r2SCAN+rVV10 predicts that C₆H₈AgBF₄N₄ (P1̄) has a d_NN(N–H) of 1.01 Å, a d_NN(C–H) of 1.08 Å, a d_NN(C–N) of 1.34 Å, a d_NN(B–F) of 1.39 Å and a d_NN(Ag–N) of 2.12 Å.

r2SCAN predicts that Sc2ZrZn3 (P-3m1) has a d_NN(Sc–Zn) of 2.88 Å and a d_NN(Zr–Zn) of 2.88 Å.

r2SCAN+U gives BaCu₄TiO(PO₄)₄ (P4/nmm) a d_NN(P–O) of 1.53 Å, a d_NN(Ti–O) of 1.71 Å, a d_NN(Cu–O) of 1.93 Å and a d_NN(Ba–O) of 2.81 Å.

r2SCAN+rVV10 gives C₄₀H₃₂N₂O₂ (C2) a d_NN(H–O) of 1.01 Å, a d_NN(C–H) of 1.08 Å, a d_NN(C–N) of 1.32 Å, a d_NN(C–O) of 1.35 Å and a smallest carbon–carbon separation d_min of 1.37 Å.

r2SCAN+U predicts that Sr₃LaV₄O₁₂ (I4/m) has a d_NN(V–O) of 1.87 Å, a d_NN(La–O) of 2.57 Å and a d_NN(Sr–O) of 2.70 Å.

r2SCAN gives Zr₂Pd₂SnGe (Pm) a d_NN(Zr–Pd) of 2.63 Å, a d_NN(Pd–Ge) of 2.65 Å and a d_NN(Pd–Sn) of 2.71 Å.

r2SCAN gives Ag₂Au₇Ga₂ (Immm) a d_NN(Au–Ga) of 2.65 Å and a d_NN(Ag–Au) of 2.85 Å.

r2SCAN gives CuZnSi₂O₆ (C2/c) a d_NN(Si–O) of 1.61 Å, a d_NN(Zn–O) of 1.90 Å and a d_NN(Cu–O) of 1.91 Å.

r2SCAN+rVV10 gives Y₆TcI₁₀ (P1̄) a d_NN(Y–Tc) of 2.68 Å and a d_NN(Y–I) of 3.02 Å.

r2SCAN predicts that La₂MgRh₅B₂ (P4/mbm) has a d_NN(Rh–B) of 2.23 Å, a d_NN(La–B) of 2.83 Å and a d_NN(Mg–Rh) of 2.88 Å.

r2SCAN predicts that Pd₂PtAg₂Au₂ (C2/m) has a d_NN(Pd–Ag) of 2.78 Å, a d_NN(Pd–Pt) of 2.80 Å and a d_NN(Pt–Au) of 2.80 Å.

r2SCAN predicts that BaCaSn₂O₆ (Pmn2₁) has a d_NN(Sn–O) of 2.06 Å, a d_NN(Ca–O) of 2.44 Å and a d_NN(Ba–O) of 2.61 Å.